Formula  Space group  Case  Functional  Remark  PBE band gap [eV]  measured
CuLaC  P42/mmc  compare: mixture  DFT (PBE)  -  0.00  -
Os3ErB2  P6/mmm  compare: mixture  DFT (PBE)  4f levels left out  0.00  -
chromium(III) oxychloride  Pmmn  compare: mixture  DFT (PBE)  -  0.71  band gap 3.2 eV